Calculated properties

DFT-HSE06 gives Si on Pb's site in tetragonal PbTiO3 in P4mm a maximum stable charge state of 2 e. r2SCAN+rVV10 gives the reaction SiH2I2 → SiH2I* + I* on a-Si<sub>3</sub>N<sub>4</sub> with 4.3 NH<sub>2</sub>/nm² and 4.3 NH/nm² (1.16 nm² cell) (remark: this method missed its lab check on barriers; its edge-sharing tetrahedra may be unusually reactive; one patch of a glass that a learned potential made; the adsorbed molecule has a nearly broken bond; the slab has a lower form) an activation barrier from the adsorbed state of 0.92 eV. CCSD(T)//ωB97X-D3(BJ) gives the gas-phase dissociative electron attachment e⁻ + Si(OMe)2 → Si(OMe) + OCH3⁻ (remark: not checked against measurements) an E<sub>th</sub> (thermochemical, 0 K) of 3.29 eV. ωB97M-V//ωB97X-D3(BJ) gives the reactant complex of the gas-phase protolysis Ru(EtCp)2 + HCOOH → Ru(EtCp)(HCOO) + EtCpH (singlet; EtCpH: 1-ethylcyclopentadiene) (remark: not checked against measurements) a H(298 K) − ΣH(free reactants, 298 K) of -32.4 kJ mol⁻¹. LC-ωPBE-D3(BJ)/SMD//B3LYP-D4 with no outer waters and a literature proton hydration energy gives the acid ionization of [Zr(C<sub>3</sub>H<sub>2</sub>O<sub>4</sub>)(OH)<sub>2</sub>(H<sub>2</sub>O)<sub>3</sub>] to [Zr(C<sub>3</sub>H<sub>2</sub>O<sub>4</sub>)(OH)<sub>3</sub>(H<sub>2</sub>O)]⁻ and H⁺ with loss of H<sub>2</sub>O in aqueous solution (ligand, in any protonation state: malonate) (remark: the same calculation in ωB97M-V/SMD missed its lab check; the method's mean absolute error on like measurements is 4.1 log units) a pKa value at 25 °C of 2.6. RPBE gives the fcc-Cu(111)/hcp-Ru(0001) interface at an interfacial N coverage of 6.8 atoms nm⁻² (listed from the bottom up, matched at 13:12 surface cells, strained by up to 1.4%, each crystal's close-packed rows turned from the last one's by 16°) (remark: the same calculation in r2SCAN missed its lab check; an idealized interface) a work of separation W<sub>sep</sub> at the weakest plane of 1.29 J/m2. r2SCAN+rVV10 predicts that the WF<sub>6</sub> adsorption complex on Si<sub>0.5</sub>Ge<sub>0.5</sub>(100)-(2x1) at an hydrogen coverage of one atom per dimer atom (coverage 0.82 per nm², intact) (remark: the gap nearly closes, so it's sensitive to the cell and method; one random arrangement of the alloy) has a net Bader charge of the adsorbate of -0.13 e and a vacuum energy level shift on adsorption of 0.17 eV. DFT (LDA) predicts that Hf<sub>0.5</sub>Zr<sub>0.5</sub>O<sub>2</sub>:La (Pca2₁, 6.25% cation-site substitution, 1.56% of O sites vacant for charge balance) ((111) film at +1% biaxial strain, one quasi-random Hf15Zr15La2O63 cell, uniform polarization reversal with oxygen crossing the cation planes, through Pbcm) (remark: the same calculation in r2SCAN+rVV10 missed its lab check; real films switch at far lower fields) has an intrinsic E<sub>c</sub> from the steepest slope of the path (forward) of 18.8 MV/cm and an intrinsic coercive field from the maximum slope of the switching path, backward of 17.3 MV/cm. r2SCAN-D4/SMD//B3LYP-D4 predicts that the breaking of the Si-N bond in a cluster model of SiCN, Si(CH<sub>3</sub>)(NH<sub>2</sub>)<sub>2</sub>-NHSiH<sub>3</sub>, on reaction with OH⁻ in the aqueous phase (3 further explicit waters, etchant at 1 mol/L, an alternative to the lowest path found, associative path) (remark: this method missed its lab check; ωB97M-V's Si-N barriers are far below those from measured etch rates) has a Gibbs free energy barrier at 25 °C (largest rise from the reactants or any preceding minimum) of 65.6 kJ mol⁻¹. HSE06//r2SCAN+rVV10 gives the reaction O(surface) + 1/2 S2(g) → S(surface) + 1/2 O2(g) on initially bare bixbyite In2O3(111), after replacing 3.4 O per nm² by S (1.78 nm² cell) (remark: not checked against measurements) an average reaction energy from zero to this coverage of 0.38 eV. scalar-relativistic r2SCAN gives a pair of neutral In and Te atoms in vacuum (lowest electronic state found, classical scattering by the repulsive part of the potential, by centre-of-mass energy) (remark: not checked against measurements) a MTCS at 100 eV of 5.53 Å², a MTCS at 300 eV of 3.63 Å², a MTCS at 1000 eV of 2.07 Å² and a MTCS at 3000 eV of 1.12 Å². r2SCAN+rVV10 predicts that an unsupported (010) nanosheet comprising 3 cationic layers of orthorhombic Pca21-ZrO<sub>2</sub> (polar axis c, bare) (remark: not checked against measurements) has a bulk energy of the parent phase with respect to monoclinic P21/c bulk of 34.8 meV per cation. DFT-r2SCAN gives tetragonal (P42/nmc) HfO2 with Ca on 3.12% of the cation sites and compensating vacancies on 1.56% of the O sites (clamped to the polar phase's (111) plane at -1% biaxial strain, in its own lowest orientation, one quasi-random Hf31CaO63 cell) (remark: the same calculation in r2SCAN+rVV10 missed its lab check; the tetragonal cell is distorted, and is tetragonal only on average) a mean static dielectric constant at fixed strain of 33.0, an out-of-plane static permittivity at fixed strain, fourfold axis about 55° from the film normal of 37.0, a minimum principal value of the static relative permittivity tensor at fixed strain of 20.1, a second-largest principal static permittivity at constant strain of 34.3 and a greatest principal value of the static relative permittivity tensor at zero strain change of 44.5. RPBE ΔSCF on r2SCAN+rVV10 geometries predicts that a Cl atom (bonded to 3 Mo of the surface; one of 3 alike) of reacted PCl3 (split into P (on Mo) and 3 × Cl (on Mo)) on adsorbate-free Mo (110) facet (coverage 0.89 per nm²) (remark: its lab check passed, but had no case like this; other products may be lower) has a Cl 2p3/2 core-level binding energy relative to E<sub>F</sub> (calibrated against one experimental peak) of 199.35 eV. DFT-r2SCAN predicts that a Zn atom (bonded to 4 O; 3.28 Å from the defect) at an O vacancy holding one H (charge -1; as H on metal; the missing O was bonded to 2 In and 1 Ga; nearest metals Ga at 1.6 Å, In at 1.9 Å, In at 2.3 Å, In at 3.2 Å and Zn at 3.3 Å) in amorphous phase of In-Ga-Zn-O with 1:2:1 cation stoichiometry (remark: not checked against measurements; a learned potential made the glass; metals trap two of the electrons, and in HSE06 such forms are almost never as stable as charge +1; without the cell's charged background, about 0.2 eV higher per unit of positive charge; with the core hole its sign may differ) has an initial-state chemical shift of the Zn 1s binding energy from its mean in the defect-free film of -0.29 eV and an initial-state chemical shift of the Zn 1s XPS binding energy from the same atom's defect-free value of -0.07 eV. ωB97M-V//r2SCAN+rVV10 gives the etch step (*NH)(*O)2SiF + HF(g) → (*O)2SiF2···*NH2 (HF adding across the Si-N back bond; NH in place of one of the site's O neighbours) on silanol-terminated alpha-cristobalite SiO<sub>2</sub> (101) surface, 4.9 OH nm⁻², all single silanols (1.63 nm² cell) (remark: not checked against measurements) an adsorption energy before reaction (negative if bound) of -0.41 eV, a reaction energy with the separated reactants as the zero of energy of -0.42 eV and an E<sub>rxn</sub> at the lowest-energy site found, separated reactants → product of -0.51 eV. scalar-relativistic r2SCAN predicts that a pair of neutral Sc and Bi atoms in vacuum (lowest electronic state found, classical scattering by the repulsive part of the potential, Sc striking Bi at rest, by laboratory energy) (remark: not checked against measurements) has a nuclear stopping cross-section S<sub>n</sub>(E) at E = 122 eV of 182 eV Å², a nuclear stopping cross-section S<sub>n</sub>(E) at E = 365 eV of 330 eV Å², a nuclear stopping cross-section S<sub>n</sub>(E) at E = 1215 eV of 584 eV Å² and a nuclear stopping cross-section S<sub>n</sub>(E) at E = 3645 eV of 917 eV Å². DD-r2SCAN + one-dimensional multiphonon theory with HSE06 coupling predicts that silicon substituting for gallium paired with an oxygen-site vacancy in InGaZnO<sub>4</sub> in P2/m, no. 10 (with its cations ordered, on the O site with 2 Ga + 2 Zn neighbours at a mean 1.99 Å, net spin 1 μB at charge +2 and 0 μB at charge +1, in a metastable form at charge +2) (remark: one charge is never the lowest (negative U); the pair isn't bound at some charges; from an extrapolated curve; near or past the s-wave limit, so it only shows fast capture; such values missed their lab check badly, and real capture can be far faster) has an electron capture cross section by direct multiphonon emission at 300 K for the defect in charge state +2 of 1.2e-12 cm². DFT-r2SCAN predicts that a Ga atom (bonded to 5 O; to 4 O without the defect; 2.43 Å from the defect) at interstitial H (charge -1; as a hydroxyl; nearest metals Ga at 2.4 Å, Zn at 2.6 Å, In at 2.9 Å, Zn at 3.0 Å and Zn at 3.0 Å) in amorphous In-Ga-Zn oxide (In:Ga:Zn = 1:3:2) (remark: such values missed their lab check; a learned potential made the glass; metals trap two of the electrons, and in HSE06 such forms are almost never as stable as charge +1; includes a lasting rearrangement of the glass) has a ⁷¹Ga quadrupolar coupling constant C_Q of 18.8 MHz and an asymmetry parameter η of the electric field gradient tensor of 0.87. DFT-HSE06 gives manganese substituting for hafnium in HfZrO<sub>4</sub> in Pc, no. 7 (net spin 2 μB at charge +1 and 3 μB at charge 0) (remark: the spin is unsure; may be a broken-symmetry spin state) a (1+/0) thermodynamic transition level above the valence band edge of 0.86 eV and a (1+/0) thermodynamic transition level below the conduction band edge of 4.76 eV. a collision-limit estimate on r2SCAN-D4//PBE0-D3(BJ) gives the gas-phase reaction SeHEt → SeH + Et (remark: not checked against measurements) a log10 of the upper limit to the high-pressure-limit rate constant (s⁻¹) at 200 °C of -8.6, a log10 of the upper limit to the high-pressure-limit rate constant (s⁻¹) at 300 °C of -4.0 and a log10 of the upper limit to the high-pressure-limit rate constant (s⁻¹) at 400 °C of -0.7. PBEsol + transition-state theory with r2SCAN vibrations gives Rh<sub>2</sub>Si in Pnma, no. 62 (stoichiometric crystal) (remark: the same calculation in r2SCAN missed its lab check on diffusion in compounds; a lower path may exist) an E<sub>a</sub>(Si, ∥ c, 300 °C) for net transport, non-tracer of 4.41 eV, a lg D of Si parallel to c at 100 °C, mass-transport diffusivity rather than tracer diffusivity, D in cm² s⁻¹ of -59.9, a lg D of Si parallel to c at 300 °C, mass-transport diffusivity rather than tracer diffusivity, D in cm² s⁻¹ of -39.1 and a lg D of Si parallel to c at 400 °C, mass-transport diffusivity rather than tracer diffusivity, D in cm² s⁻¹ of -33.3. HSE06-D3(BJ)//r2SCAN+rVV10 with a ωB97M-V cluster correction predicts that the reaction SiH2(g) + Cl* → SiH2Cl* (insertion in a surface bond) at a surface Si atom that is rebonded to a step on stepped Si(001)-2x1:Cl surface, SB steps, rebonded edge structure (4.73 nm² cell) (remark: not checked against measurements; a higher saddle may lie on the way; other bonds change too; the product isn't quite the equation's) has an activation energy for the back reaction of 0.43 eV. RPBE//rev-vdW-DF2 predicts that the reaction CH3CNHCH2* → CH3CNHCH* + H* on Ru(10-15) has a forward barrier E<sub>a</sub>,fwd, referenced to the adsorbed reactant of 0.82 eV. RPBE//r2SCAN+rVV10 gives the reaction PH2* → PH* + H* (decomposition of an adsorbed fragment; the group's H moves to a surface Si atom that is three or more bonds from its site, and its P atom bonds to a surface Si atom that is two bonds from its site) at the two atoms of one dimer (Si-PH2 and Si-H) on otherwise pristine Si(001)-2×1 surface except for one C atom located just underneath the site (2.36 nm² cell) (remark: not checked against measurements; the initial surface has a lower form) a reaction energy, E(products) − E(reactants) of -1.30 eV and an E<sub>rxn</sub> to the product, at the best site located of -1.36 eV. r2SCAN ΔSCF on r2SCAN+rVV10 geometries gives a surface Ni atom (bonded to 6 Si, and to Ru of the adsorbate; 1.2 Å below the adsorbate-free surface's top heavy atom) beside intact adsorbed RuO4 on clean NiSi(010) slab (Miller indices referred to the Pnma cell with b shortest) (coverage 0.89 per nm²) (remark: its lab check passed, but had no case like this; the thin slab distorts; the surface is metastable, as it has a lower form; partly dissociated, with a bond stretched by over 18%; at best metastable, as a reacted form is lower) a Ni 2p3/2 BE shift from the substrate signal of -0.53 eV, a Ni 2p3/2 initial-state shift vs. the substrate line of -0.39 eV and a final-state component of the Ni 2p3/2 CLS (referenced to the substrate line) of -0.14 eV. DFT-r2SCAN predicts that monoclinic P21/c Hf<sub>0.5</sub>Zr<sub>0.5</sub>O<sub>2</sub> co-doped with La (3.12%) and Ta (3.12%) on the cation sublattice (stress-free, one quasi-random Hf15Zr15LaTaO64 cell) (remark: not checked against measurements) has a ΔE vs. Pca2_1 of -45.5 meV per formula unit. r2SCAN+rVV10 predicts that SiMe3(NMe2) adsorbed on bare C54-TiSi2(001) (coverage 0.64 per nm², intact) (remark: not checked against measurements; the thin slab distorts; the surface is metastable, as it has a lower form; a bond of the surface opens) has an energy of adsorption, negative when adsorption is favorable of -1.13 eV. DFT (LDA) predicts that wurtzite AlN with Lu on 8.33% of the cation sites ((0001) film at +2% biaxial strain, one quasi-random Al44Lu4N48 cell) (remark: the same calculation in r2SCAN+rVV10 missed its lab check) has a high-frequency relative permittivity ε<sub>∞</sub> perpendicular to c of 4.76 and an ε<sub>∞</sub>,∥ of 4.96. DFT-r2SCAN predicts that Si-substituted InGaZnO<sub>4</sub> (R3m, 25% of the Ga sublattice, 3.1×10²¹ cm⁻³) (crystal with Ga and Zn in separate layers, periodic array of neutral dopants, at the undoped r2SCAN lattice) (remark: not checked against measurements) has a mean linear strain ε<sub>lin</sub> if the fixed-cell constraint were released of -0.147 %, a strain along the c axis if the cell were allowed to relax of -0.477 %, an in-plane lattice strain (⊥ c) on relaxing the cell of 0.018 %, a lattice strain Δa/a<sub>0</sub> normalised by the number of dopant atoms per unit volume of -0.48 Å3 and a calculated lattice-strain contribution to the doping-induced band gap change of 0.025 eV. ωB97X-D3(BJ) predicts that gaseous Ni(MeCp)2⁺ (doublet, cation of: bis(methylcyclopentadienyl)nickel) has a stockholder (Hirshfeld) charge on Ni of 0.23 e, a Hirshfeld charge on each methylcyclopentadienyl ligand of 0.38 e, a Hirshfeld N<sub>α</sub> − N<sub>β</sub> for the Ni atom of 0.68 and a Hirshfeld spin population on each methylcyclopentadienyl ligand of 0.16. r2SCAN+rVV10 predicts that t-phase (P42/nmc) Hf<sub>0.5</sub>Zr<sub>0.5</sub>O<sub>2</sub> with Y and Ce dopants on 12.5% and 6.25% of the cation sites and compensating vacancies on 3.12% of the O sublattice (stress-free, one quasi-random Hf13Zr13Y4Ce2O62 cell) (remark: the tetragonal cell is distorted, and is tetragonal only on average; nearer to cubic than to tetragonal) has a Ce effective coordination number of 7.1, a mean bond distance of Ce to its bonded neighbours of 2.297 angstrom, an O effective coordination number of 3.5 and a mean bond distance of O to its bonded neighbours of 2.174 angstrom.